Calculated properties

r2SCAN meta-GGA predicts that GaWCo₂ (space group No. 123) has a CIELAB lightness of 76, a CIE 1976 a* coordinate of 2, a colour coordinate b* of 0.00 and a C* of 2. r2SCAN meta-GGA gives Ga₃NiLa₃Ge₂ (space group No. 189) a principal component of the electric field gradient at the lanthanum site of 6.30 ×10²¹ V/m², a η of the EFG at La of 0.60, a magnitude of CQ(La) of 31.4 MHz, a highest ν_NQR(La) of 6.47 MHz, a principal component of the electric field gradient at the nickel site of 1.58 ×10²¹ V/m² and a η of the EFG at Ni of 0.00. r2SCAN meta-GGA predicts that Pt₂YO₄ (space group No. 88) has a wavelength of the reflectance dip of 520 nm and a reflectance at the dip of 10 %. r2SCAN meta-GGA predicts that Al₃LaCaO₇ (space group No. 35) has a ratio of bulk to shear moduli (K/G) of 2.04, a longitudinal sound velocity of 7.09 km s⁻¹, a speed of sound (transverse waves) of 3.86 km s⁻¹, a Debye velocity of 4.31 km s⁻¹, a Debye characteristic temperature of 545 K and a minimum lattice thermal conductivity of 1.5 W m⁻¹ K⁻¹. r2SCAN+rVV10 gives RaLiP (space group No. 62) an effective hole mass parallel to b of 0.52 m_e, a hole mass along the a-axis of 1.1 m_e and a m*h,∥c of 1.2 m_e. r2SCAN meta-GGA predicts that SnPd₄La₂Si₃ (space group No. 115) has a bulk modulus B0 of 121 GPa. r2SCAN meta-GGA gives CaMg2Pt2 (space group P4/mbm) an optical reflectivity R at 450 nm of 46 %, an optical reflectivity R at 550 nm of 57 %, an optical reflectivity R at 633 nm of 63 % and an optical reflectivity R at 650 nm of 64 %. r2SCAN + SOC predicts that B2 CoFe has an orbital moment of Fe for a-axis magnetisation of 0.045 μ_B and an orbital moment of Co for a-axis magnetisation of 0.060 μ_B.